Computed values

crystal, symmetry, case, functional, surface energy [J/m2]
(110) Ta₅Fe surface, "P4/mmm, no. 123", 9.0 Å film, EAM (force field), 2.05
(110) wolframite-type FeMoO₄ surface, "P2/c, no. 13", 3.6 Å film, GGA-PBEsol, 0.82